Calculated properties

| Crystal | Symmetry | Case | Method | Average DOS within approximately ±0.4 eV of the Fermi level [states/eV per atom] |
|---|---|---|---|---|
| NbMo3 | P4/mmm | substitutional Hf impurity at the Nb site, 1 in 8 | HISS | 0.396 |